{"formula": "CuHg2BS4", "sg": "I-4", "xc": "the study of doping limits (r2SCAN, against HSE06's band edges)", "depth of the n-type pinning level below the bottom of the conduction band [eV]": 0.46, "p-type dopability limit above the valence band edge [eV]": 0.12}
{"formula": "OsIn2Ga", "sg": "P42/mnm", "xc": "evGW0", "theoretical energy band gap [eV]": 0.82}
{"formula": "BaSc2Se4", "sg": "Pnma", "xc": "r²SCAN", "bulk modulus K [GPa]": 61}
{"formula": "TlAgSe2", "sg": "Pna21", "xc": "HSE", "theoretical energy band gap [eV]": 0.08, "experimental value": "TlAgSe2 (phase not stated): band gap 0.72 eV"}